[r2SCAN+rVV10] C2H2 adsorbate on the (101) surface of α-cristobalite SiO2 with a single silanol coverage of 4.9 per nm², coverage 0.61 per nm², reacted: C2H3O (with OH from the surface, on Si) (remark: this method missed its lab check; other products may be lower): reactive chemisorption energy, gas-phase reference (negative = exothermic) = -0.78 eV
[r2SCAN+rVV10] HCOOH on θ = 0.5 ML O (threefold hollows, 2×1) on Mo(110), coverage 0.89 per nm², reacted: split into CHO2 (on Mo) and H (on O), 1 O-H bond opened (remark: not checked against measurements; other products may be lower): reactive chemisorption energy, gas-phase reference (negative = exothermic) = -1.60 eV
[ωB97M-V//r2SCAN+rVV10] BF3/r-TiO2(110) (clean), coverage 0.87 per nm², reacted: split into BF2 (on O) and F (on Ti), 1 B-F bond opened (remark: not checked against measurements; depends on the slab's thickness; other products may be lower): reactive chemisorption energy, gas-phase reference (negative = exothermic) = -1.60 eV
[RPBE-D3//r2SCAN+rVV10] SiBr4 on an unpassivated Ge(100) wafer surface, p(2×2) with buckled dimers, coverage 0.78 per nm², reacted: split into SiBr3 (on Ge) and Br (on Ge), 1 Br-Si bond opened (remark: the same calculation in r2SCAN+rVV10 missed its lab check; other products may be lower): reactive chemisorption energy, gas-phase reference (negative = exothermic) = -1.93 eV
[rev-vdW-DF2//r2SCAN+rVV10] HfCp(NMe2)3 adsorbed on Si(100)-(2×1), with one F on each dimer atom, coverage 0.85 per nm², reacted: split into HfC9H17N2F (with F from the surface, unbound) and C2H6N (on Si), 1 Hf-N bond opened (remark: not checked against measurements; other products may be lower): reactive chemisorption energy, gas-phase reference (negative = exothermic) = -1.62 eV
[RPBE-D3//r2SCAN+rVV10] MoO2Cl2 adsorbed on Si0.5Ge0.5(100), with OH on each dimer's Si and H on its Ge, on alternate sides of the row, coverage 0.82 per nm², reacted: split into MoOCl2 (on Ge and H) and O (on Ge and Si), 1 Mo-O bond opened (remark: not checked against measurements; one random arrangement of the alloy; other products may be lower): reactive chemisorption energy, gas-phase reference (negative = exothermic) = -0.63 eV
[rev-vdW-DF2//r2SCAN+rVV10] HCl adsorbed on amine-functionalized monoclinic HfO2(001) with bridging NH2 and bridging OH at 3.8 and 3.8 per nm², respectively, coverage 0.95 per nm², reacted: split into Cl (on Hf) and H (on O), 1 Cl-H bond opened (remark: not checked against measurements; the surface is metastable, as it has a lower form; other products may be lower): reactive chemisorption energy, gas-phase reference (negative = exothermic) = -1.20 eV
[vdW-DF2] ZrCp(NMe2)3 adsorbed on Ru(0001), with a full layer of H in fcc hollows, coverage 0.99 per nm², reacted: ZrC11H24N3 (with H from the surface, unbound) (remark: not checked against measurements; other products may be lower): reactive chemisorption energy, gas-phase reference (negative = exothermic) = -1.17 eV
[RPBE-D3//r2SCAN+rVV10] AlMe3 adsorbed on GaN(0001), with three F for every four top Ga atoms, coverage 0.95 per nm², reacted: split into AlC2H6 (on F and Ga) and CH3 (on Ga), 1 Al-C bond opened (remark: not checked against measurements; the slab has an unscreened polarization field; counts from the monomer, though the vapour can be largely dimers; other products may be lower): reactive chemisorption energy, gas-phase reference (negative = exothermic) = -4.13 eV
[ωB97M-V//r2SCAN+rVV10] SiH4/β-Ga2O3(010) adsorption system, bare surface, coverage 0.73 per nm², reacted: split into SiH3 (on O) and H (on Ga), 1 Si-H bond opened (remark: not checked against measurements; the surface is metastable, as it has a lower form; other products may be lower): reactive chemisorption energy, gas-phase reference (negative = exothermic) = -2.48 eV
[ωB97M-V//r2SCAN+rVV10] CH2 adsorbed on fluorinated α-Al2O3(0001), with 15.3 bridging F per nm², coverage 0.73 per nm², reacted: CH2F (with F from the surface, on Al) (remark: not checked against measurements; other products may be lower): reactive chemisorption energy, gas-phase reference (negative = exothermic) = -0.63 eV
[ωB97M-V//r2SCAN+rVV10] SiH2Cl2/hydroxylated m-ZrO2(-111), bridging OH density 4.5 nm⁻², coverage 0.75 per nm², reacted: split into SiH2 (on O) and 2 × Cl (on Zr), 2 Si-Cl bonds opened (remark: not checked against measurements; other products may be lower): reactive chemisorption energy, gas-phase reference (negative = exothermic) = -2.07 eV
[ωB97M-V//r2SCAN+rVV10] HF adsorbed on the hydroxylated (0001) surface of wurtzite ZnO with 5.6 bridging OH per nm², coverage 0.92 per nm², reacted: split into F (on Zn) and H (on O), 1 F-H bond opened (remark: not checked against measurements; the slab has an unscreened polarization field; other products may be lower): reactive chemisorption energy, gas-phase reference (negative = exothermic) = -1.60 eV
[ωB97M-V//r2SCAN+rVV10] EtOH adsorbed on bare bixbyite Y2O3(111), coverage 0.52 per nm², reacted: split into C2H5O (on Y) and H (on O), 1 O-H bond opened (remark: other products may be lower): reactive chemisorption energy, gas-phase reference (negative = exothermic) = -2.73 eV
[rev-vdW-DF2//r2SCAN+rVV10] HCl adsorbed on bare tetragonal SrTiO3(001), TiO2-ended, coverage 0.83 per nm², reacted: split into Cl (on Ti) and H (on O), 1 Cl-H bond opened (remark: not checked against measurements; the real surface's reconstruction is left out; other products may be lower): reactive chemisorption energy, gas-phase reference (negative = exothermic) = -1.72 eV
[vdW-DF2] N2O on unpassivated, bare Ti(0001), coverage 0.84 per nm², reacted: split into N2 (on Ti) and O (on Ti), 1 N-O bond opened (remark: the same calculation in r2SCAN+rVV10 missed its lab check; other products may be lower): reactive chemisorption energy, gas-phase reference (negative = exothermic) = -9.81 eV
[RPBE] SiH3 adsorbed on bare RuAl(110), coverage 1.00 per nm², reacted: split into SiH (on Ru) and 2 × H (on Ru), 2 Si-H bonds opened (remark: the same calculation in r2SCAN+rVV10 missed its lab check; other products may be lower): reactive chemisorption energy, gas-phase reference (negative = exothermic) = -3.98 eV
[r2SCAN+rVV10] InI3 on unpassivated, bare Cu(111), coverage 1.14 per nm², reacted: split into In (on Cu) and 3 × I (on Cu), 3 I-In bonds opened (remark: this method missed its lab check; counts from the monomer, though the vapour can be largely dimers; other products may be lower): reactive chemisorption energy, gas-phase reference (negative = exothermic) = -4.14 eV
[ωB97M-V//r2SCAN+rVV10] Si2Cl6 on an amorphous InGaZnO4 film surface with [OH] = 6.9 nm⁻², coverage 0.86 per nm², reacted: split into Si2Cl5 (on O) and Cl (on Ga), 1 Si-Cl bond opened (remark: not checked against measurements; one small patch, and a learned potential made the glass; the surface is metastable, as it has a lower form; other products may be lower): reactive chemisorption energy, gas-phase reference (negative = exothermic) = -2.64 eV
[vdW-DF2] Sn(NMe2)4 adsorbed on bare CoSi2(111), ending in a Si-Co-Si trilayer, coverage 0.91 per nm², reacted: split into SnC6H18N3 (on Co and Si) and C2H6N (on Si), 1 Sn-N bond opened (remark: not checked against measurements; other products may be lower): reactive chemisorption energy, gas-phase reference (negative = exothermic) = -3.19 eV
[rev-vdW-DF2//r2SCAN+rVV10] ClF3 on non-crystalline Si3N4 with surface densities of 4.3 NH2 and 4.3 NH per nm², coverage 0.86 per nm², reacted: split into FCl (unbound) and 2 × F (on Si), 2 Cl-F bonds opened (remark: not checked against measurements; one small patch, and a learned potential made the glass; the surface is metastable, as it has a lower form; other products may be lower): reactive chemisorption energy, gas-phase reference (negative = exothermic) = -4.11 eV
[vdW-DF2] H2 on unpassivated, bare Rh(111), coverage 1.01 per nm², reacted: split into 2 × H (on Rh), 1 H-H bond opened (remark: the same calculation in r2SCAN+rVV10 missed its lab check; other products may be lower): reactive chemisorption energy, gas-phase reference (negative = exothermic) = -0.42 eV